We ran r2SCAN+rVV10 on rev-vdW-DF2 geometries on an ordered monolayer of the sulfonic acid C4H10O3S (R-SO3H → RSO3* + H*, R = butyl, H* on a surface anion) on bare tetragonal SrTiO3(001), SrO-ended (remark: not checked against measurements; a small difference, which magnifies errors) and found that its reaction energy per added molecule (on going from 2.20 to 3.30 per nm², negative if favourable) is -3.3 eV and its reaction energy per added molecule (on going from 3.30 to 4.95 per nm², negative if favourable) is -2.1 eV. We ran optB88-vdW//rev-vdW-DF2 on Al(N(CH3)2)2(acac) adsorbed on Al/Cu-terminated η2-CuAl(001) (axes b < c < a) (acac: acetylacetonate) (remark: the same calculation in rev-vdW-DF2 missed its lab check) and found that its adsorption energy (negative if bound) is -3.43 eV and its formation energy (against Al(s), CH4(g), H2O(g), NH3(g) and H2(g)) is 2.89 eV. When the gas-phase conversion of Al(CH3)2Cl to Al(CH3)BrCl via protonolysis by HBr with release of CH4 is calculated with r2SCAN-D4//ωB97X-D3(BJ), the reaction enthalpy at 298 K is -158.8 kJ/mol. When an O atom (bonded to 4 Zn; 2.94 Å from the defect) at an O vacancy holding two H (charge +2; as one H on metal and a hydroxyl; the missing O was bonded to 2 In and 2 Zn; nearest metals Zn at 1.9 Å, Zn at 1.9 Å, In at 2.6 Å, In at 2.9 Å and Zn at 3.3 Å) in amorphous In-Zn-O with In:Zn = 1:5 is calculated with LAK on r2SCAN geometries (remark: such values missed their lab check; a learned potential made the glass), the quadrupole coupling C_Q of ¹⁷O is -2.30 MHz. We ran rev-vdW-DF2 on an ordered monolayer of the silanetriol C6H8O3Si (O-H* + R-Si(OH)3 → O-Si(OH)2R* + H2O, R = phenyl) on hydroxyl-covered m-ZrO2(-111) bearing 4.5 bridging OH/nm² (2.25 molecules per nm², 1 per cell) (remark: this kind of calculation missed its lab check; such tilts were far too large; the silanes aren't cross-linked; protons moved, so the layer isn't quite the equation's product; includes a rearrangement of the surface) and found that its tilt of the tails from the surface normal is 54 degrees. We ran HSE on the point defect N_O in hexagonal La2O3 (net spin 1 μB at charge 0 and 0 μB at charge -1) and found that its transition level above valence band (0/-1) is 2.30 eV and its transition level below conduction band (0/-1) is 2.94 eV. When the point defect B_In in ZB InP (neutral) is calculated with r2SCAN + T-matrix (remark: not checked against measurements), the lowest resonant phonon-scattering frequency (sharp or broad, from the scattering phase shifts) is 3.2 THz. We ran optB86b-vdW on r2SCAN geometries on vanadium incorporated on the silicon sublattice in hexagonal C2 Si1 Ti3 (P6_3/mmc, #194) and found that its magnetic moment of V is 0 μB.